Calculated properties

formula; space group; system; method; remark; result
amorphous gallium-zinc oxide (1:1 Ga:Zn); -; "Zn atom (neighbours O at 1.88, 1.93 and 1.99 Å; H at 1.65 Å; nearest metal Ga at 2.88 Å; 1.65 Å from the defect) at an O vacancy holding one H (charge +1; as H on metal; the missing O was bonded to 1 Ga and 2 Zn; nearest metals Zn at 2.0 Å, Ga at 2.1 Å, Zn at 2.3 Å, Ga at 2.9 Å and Ga at 3.2 Å)"; HSE06 on r²SCAN geometries; "such values missed their lab check; a learned potential made the glass"; "quadrupole coupling C_Q of ⁶⁷Zn 16.3 MHz; field-gradient asymmetry η 0.65"
ordered Hf₀.₅Zr₀.₅O₂; Pc; H–W defect pair (Hᵢ–W_Hf), polar orthorhombic phase, Hf and Zr in alternate (001) planes, charge -1, spin 1, about C1 symmetry; PBEsol on HSE06 geometries; -; "net spin on all the H atoms 0.08 electrons; net spin on all the Hf atoms 0.05 electrons; net spin on all the O atoms 0.46 electrons; net spin on all the W atoms 1.31 electrons; net spin on all the Zr atoms 0.11 electrons"
amorphous gallium-zinc oxide (5:1 Ga:Zn); -; "Ga atom (bonded to 5 O; 3.87 Å from the defect) at an O vacancy (charge +2; the missing O was bonded to 3 Ga; nearest metals Ga at 1.6 Å, Ga at 2.2 Å, Ga at 2.6 Å, Ga at 3.3 Å and Ga at 3.4 Å)"; HSE06 on r²SCAN geometries; "such values missed their lab check; a learned potential made the glass; includes a lasting rearrangement of the glass"; quadrupole coupling C_Q of ⁷¹Ga 20.2 MHz
amorphous gallium-zinc oxide (1:2 Ga:Zn); -; "O vacancy holding one H (charge 0; with one electron trapped on metals)"; DFT-r2SCAN; "not checked against measurements; a learned potential made the glass; such forms are almost never the stable ones; some sites may ionize in a larger cell; some sites aren't minima in HSE06"; "standard deviation of the whole ESR pattern from In, Ga and H hyperfine splittings (mean over 24 sites) 60.8 mT; standard deviation of the whole ESR pattern from In, Ga and H hyperfine splittings (lowest of 24 sites) 1.7 mT; standard deviation of the whole ESR pattern from In, Ga and H hyperfine splittings (highest of 24 sites) 128.3 mT; scatter (1σ) of the standard deviation of the whole ESR pattern from In, Ga and H hyperfine splittings (over 24 sites) 45.2 mT"
isolated Sn adatom at the B-type step (triangular microfacet) on Ag(111); -; -; transition-state theory on PBEsol with r²SCAN+rVV10's prefactor; "the same calculation in r2SCAN+rVV10 missed its lab check on barriers; the adatom is metastable, as it's lower once it enters or rearranges the surface"; "rate per path of descending the step by a hop (25 °C) 250 s⁻¹; rate per path of descending the step by a hop (100 °C) 22000 s⁻¹; rate per path of descending the step by a hop (250 °C) 3.6e+06 s⁻¹; rate per path of descending the step by a hop (400 °C) 6.1e+07 s⁻¹"
H₃O⁺-assisted hydrolysis of Si(OSiH₃)F₂–OSiH₃ (a cluster mimicking SiO₂) at the Si–O bond in water; -; 6 further explicit waters, etchant at 1 mol/L, associative path; ωB97M-V/SMD//B3LYP-D4; "this method missed its lab check; probably too high, as the hydronium must stay beside the bond"; "Gibbs energy of the third intermediate relative to the separated reactants (adduct, 25 °C) 52.3 kJ/mol; Gibbs energy of the fourth transition state relative to the separated reactants (Si-O breaks, 25 °C) 54.1 kJ/mol; Gibbs energy of the product complex relative to the separated reactants (25 °C) 42.3 kJ/mol"
gallium phosphide (GaP); -; antisite P on the Ga sublattice (P_Ga), net spin 1 μB at charge +1 and 0 μB at charge 0; DFT-r2SCAN; "one vibration describes it poorly; such barriers missed their lab check, and real ones can be far lower"; classical capture barrier from the configuration-coordinate curves (hole capture at charge 0) 0.06 eV
Al(CH₃)₂Cl₂* → Al(CH₃)Cl₂* + CH₃* on Al/Ru-terminated RuAl(110); -; -; harmonic transition-state theory on rev-vdW-DF2; "this method missed its lab check on barriers; a bond is so stretched that an adsorbate may be little more than its pieces; further bonds break past the saddle"; "log10 of the forward rate constant in s⁻¹ (200 °C) 11.8; log10 of the forward rate constant in s⁻¹ (300 °C) 11.9; log10 of the forward rate constant in s⁻¹ (400 °C) 11.9"
clean GaAs(110); -; "reaction H2S(g) → SH* + H* (dissociative adsorption; SH goes to the Ga atom and H to the As atom) at two top atoms that face each other across a trough (bare Ga and bare As), 1.35 nm² cell"; transition-state theory on r²SCAN+rVV10; this method missed its lab check on barriers; "log10 of the rate of crossing the barrier in s⁻¹ (from the gas at 1 Torr, per free site, 700 °C) 4.7; log10 of the rate constant of crossing the barrier in s⁻¹ (from the adsorbed state, 400 °C) 10.7; log10 of the rate constant of crossing the barrier in s⁻¹ (from the adsorbed state, 550 °C) 11.0; log10 of the rate constant of crossing the barrier in s⁻¹ (from the adsorbed state, 700 °C) 11.3"
3C-silicon carbide; -; Ag incorporated on the Si sublattice (Ag_Si), 3C polytype, charge 0, spin 3/2, about Td symmetry, nucleus: Si with 4 C at 1.89 Å, 4.36 Å from the atom with the most spin, mean of 6 alike; PBEsol on HSE06 geometries; -; net spin on the atom (in its Voronoi cell) 0.001 electrons
neighbouring Re_Mo + O_Te defect pair in a free-standing 2H-MoTe₂ monolayer; -; -; rev-vdW-DF2; such values missed their lab check; "transition level above valence band (+1/0) 0.56 eV; transition level below conduction band (+1/0) 0.55 eV; transition level relative to the vacuum level (+1/0) -4.52 eV; transition level above valence band (0/-1) 1.16 eV; transition level below conduction band (0/-1) -0.05 eV; transition level relative to the vacuum level (0/-1) -3.92 eV"
monoclinic hafnia; P2₁/c; Sc–C defect pair (Sc_Hf–C_O), charge +3, on the O site with 3 Hf at 2.04 to 2.14 Å, atom: O with 1 C at 1.36 Å, 1 Sc at 2.31 Å and 2 Hf at 2.31 to 2.33 Å, 1.4 Å from the defect; HSE06 ΔSCF on r²SCAN geometries; such values missed their lab check; "core-level O 1s binding-energy shift (relative to the same site in the perfect crystal) 3.40 eV; core-level O 1s binding-energy shift (relative to the mean over O's sites in the perfect crystal) 3.14 eV"
gallium nitride (GaN); -; Mn–F defect pair (Mn_Ga–F_N), charge +1, spin 5/2, about Cs symmetry, nucleus: F with 3 Ga at 2.14 to 2.22 Å and 1 Mn at 2.29 Å, part of the defect, 2.29 Å from the atom with the most spin; DFT-HSE06; in a test radical the isotropic part was over 25% off the all-electron value; "principal ¹⁹F hyperfine value (smallest in size) 46.8 MHz; principal ¹⁹F hyperfine value (middle in size) 47.7 MHz; principal ¹⁹F hyperfine value (largest in size) 73.0 MHz; core-polarization part of the isotropic ¹⁹F hyperfine coupling -5.92 MHz"
the reaction cyclo[CCCCCHCH]* → CCCHCHCC* on Si/Ti-terminated Ti5Si3(0001); -; -; RPBE//rev-vdW-DF2; the program warned about an electronic state; activation barrier from the adsorbed reactant 1.00 eV
freestanding ZrO₂ membrane with (010) faces and 6 cation layers, derived from the centrosymmetric Pbcn polymorph; -; indexed on a 5.0 × 5.6 × 5.2 Å cell, with 1 H2O taken up on each face per 26 Å² cell; r²SCAN+rVV10; "not checked against measurements; the Pbcn crystal isn't quite a minimum; it may have no barrier to the lower form; only metastable"; "effective coordination number in cation layer 1 (counted from the surface, mean of both faces) 5.2; effective coordination number in cation layer 2 (counted from the surface, mean of both faces) 5.7; effective coordination number in cation layer 3 (counted from the surface, mean of both faces) 5.8"
Ba/Nb-codoped ZrO₂ in the antipolar Pbca phase, 3.12 cation% Ba and 6.25 cation% Nb; -; stress-free, one quasi-random Zr29Nb2BaO64 cell; DFT-r2SCAN; not checked against measurements; "shortest edge of the pseudocubic cell 5.059 Å; middle edge of the pseudocubic cell 5.118 Å; longest edge of the pseudocubic cell 5.283 Å"